Within CCSD(T)//ωB97X-D3(BJ), the gas-phase DEA reaction MoSF3 + e⁻ → MoSF2⁻ + F (remark: not checked against measurements; some of this molecule's thresholds have a large triples correction) is found to have a minimum energy thermochemically required for the reaction at 0 K of 2.49 eV. an interfacial O vacancy in the SiO2/Si(001) model 2 (1.4 Å into the amorphous SiO2 from interface 1, total charge 0, reaction: Si-Si + H2O → Si-OH + H-Si) was studied in RPBE + transition-state theory with a kT/h prefactor (remark: one path at one site in one model; not checked against measurements), where its common logarithm of the zero-point-corrected back-reaction rate in s⁻¹ at 125 °C equals -13.8 and its common logarithm of the zero-point-corrected back-reaction rate in s⁻¹ at 400 °C equals -2.7. An S atom (in C2H5S; bonded to C, and to 3 Mo of the surface) of reacted EtSH (split into C2H5S (on Mo) and H (on Mo)) on Mo(110) surface with a 1/2 ML (2×1) oxygen overlayer in threefold sites (adsorbed at a surface density of 0.89 × 10¹⁴ per cm²) was studied in RPBE ΔSCF on r2SCAN+rVV10 geometries (remark: not checked against measurements; other products may be lower), where its core-level S 2p3/2 binding-energy shift (relative to S bonded to H and C in gaseous EtSH, after adding the adsorbate-free surface's work function) equals -1.95 eV. Within scalar-relativistic r2SCAN, an isolated pair of neutral Mn and Ga atoms (lowest electronic state found, relative to the separate atoms) (remark: not checked against measurements) is found to have a two-body interaction energy at 0.6 Å separation of 662.9 eV, a two-body interaction energy at 0.7 Å separation of 389.3 eV, a two-body interaction energy at 0.8 Å separation of 240.6 eV, a two-body interaction energy at 0.9 Å separation of 150.2 eV, a two-body interaction energy at 1 Å separation of 94.18 eV and a two-body interaction energy at 1.1 Å separation of 60.00 eV.